Computed values

compound; symmetry; system; functional; remark; magnetic moment [μB per atom]; measured
Mn2FePtPd2; P4mm, No. 99; -; LDA (VWN); not the ground state; 2.00; -
MnCoPtAl; F-43m, No. 216; +0.5% equibiaxial strain in (110); TPSS; -; 1.25; -
Rh2O3(II)-type Fe2O3; -; uniaxially strained by +1% along [100]; HSE06; -; 2.00; unstrained Fe2O3 (maghemite): saturation moment per atom 0.472 μB (powder)
Co2NiCu3Sn2; Pm, No. 6; ε = +1% along [001], all other strain components zero; r2SCAN; -; 0.37; -
CrBiTe2; R-3m; at 1.5 GPa; r2SCAN; -; 0.00; -
Fe5In; P-3m1, No. 164; -; MS-PBEl; -; 2.09; -
TiCu3; Pm-3m, No. 221; lattice fixed to that of TiPd3; r2SCAN+rVV10; -; 0.47; -
MnPt4Li3; Pmmm, No. 47; -; LDA; -; 0.51; -
Fe6IrPtAl8; I4/mmm; -; vdW-DF-C09; doubtful; 0.19; -
Fe2Sn; P-3m1; -; revTPSS; -; 1.65; -
VCo6Ge; P4/mmm, No. 123; (001) in-plane biaxial strain of -1.5%, no out-of-plane cell relaxation; LDA; -; 0.37; -
ScMnGa; P4/nmm, No. 129; -; r2SCAN; -; 1.13; -
VCrMnGe; F-43m; -3.6% uniaxial strain along [110]; r2SCAN; doubtful; 0.50; -
Co4ZnSi3; R3; -; PBEsol; -; 0.20; -
ZrMnGe; I4/mmm, No. 139; uniaxially strained by +0.75% along [001]; BEEF-vdW; -; 0.67; -
MnPtSe4; C2/m; -; rev-vdW-DF2; -; 0.45; -
CrPS2; C2/m, No. 12; -; HSE06; -; 0.00; -
Li3NpO4; Fmmm, No. 69; -; HISS; -; 0.25; -
D019 Fe3Ga; -; -; LDA; -; 1.48; -
TaCo4Ge5; P4/mmm, No. 123; -; WC; -; 0.22; -
NiWO4; P2/c, No. 13; at 6 GPa; r2SCAN; -; 0.33; -
Mn2FeAl3; P4/mmm, No. 123; +2% equibiaxial strain in (001); LDA; -; 0.00; -
Co4Ni3Pd; P-6m2; -; PBEsol+SOC; -; 1.12; -
YPtMn; Pmma; -; PBEsol; not the ground state; 0.54; -